r2SCAN+rVV10 gives SnIn4Se7 (space group P-3m1) a D_calc of 6.080 g/cm3, an average nearest-neighbor distance ⟨dNN⟩ of 2.753 Å, an a-axis length of 4.002 Å, a lattice parameter c of 22.26 Å and a first-shell ⟨d⟩ at the Se site of 2.835 Å.
LAK gives BaTa4C6 (space group P4/mmm) a theoretical VBM–CBM gap of 0.0 eV.
HSE06 predicts that Ca5In4Al (space group P4/mmm) (cell parameters taken from Ca5Mg4Al) has a DOS within ~0.2 eV of EF of 0.390 states/eV per atom.
r2SCAN predicts that Hg3WN4 (space group I-42m) (+1% uniaxial strain along [001]) (remark: doubtful: a label or description may not fit the structure that was computed) has a distance from N to its farthest first-shell neighbor of 1.882 Å.